First-principles data

## CoCaF5 in Immm
SCAN+rVV10 results
largest single-site spin moment (m_max): 3.222 Bohr magnetons

## NiYb2BaO5 in Immm, ε_[001] = -0.75%, uniaxial
HSE06 results
remark: 4f moments left out
net magnetization: 0.22 μ_B/atom

## D022 NbPd3 in I4/mmm, +2.4% biaxial strain in the (001) plane
LDA results
density of states N(E) averaged over approximately E_F ± 0.2 eV: 0.483 states/eV per atom
mean magnitude of the group velocity on the Fermi surface: 4.448 10⁵ m/s
ΔE vs. the undeformed cell: 16.01 meV per atom
average in-plane stress (tensile positive): 6.931 GPa

## Ag2Rb5KBr4 in C2/m
PET-MAD-S 1.6 (machine-learned potential) results
formation energy from the elements: -1.30 eV atom⁻¹

## Al2Ca3S5Se in R3
HSE06 results
calculated E_g^dir: 3.053 eV

## Nb5Ag3 in Cmm2
HSE06 results
calculated E_gap: 0.00 eV

## ZnSe in I4/mmm
vdW-DF2 results
density of states N(E) averaged over approximately E_F ± 0.2 eV: 0.209 states/eV per atom
mean magnitude of the group velocity on the Fermi surface: 2.986 10⁵ m/s

## Sr2AgSb in Fm-3m
PET-OMat-S (machine-learned potential) results
formation energy from the elements: -0.71 eV atom⁻¹

## Fe2CoPd3Ni2 in R3m, at 1.5 GPa
PBEsol results
density of states N(E) averaged over approximately E_F ± 0.2 eV: 0.998 states/eV per atom
DOS spin polarization near E_F: -59.02 %
largest single-site spin moment (m_max): 2.814 Bohr magnetons

## Pt4RhSc5 in P4/mmm
r2SCAN results
volume per atom: 17.6 Å³ per atom

## CoGaGe in P4/nmm
PBEsol results
formation energy from the elements: -0.27 eV atom⁻¹

## L21 Co2MnSi
PBEsol+SOC results
density of states N(E) averaged over approximately E_F ± 0.2 eV: 0.301 states/eV per atom
largest single-site spin moment (m_max): 2.944 Bohr magnetons
maximum absolute m_orb over all atomic sites: 0.027 Bohr magnetons
experiment: ordered moment 3.6 μB (L21, for Mn)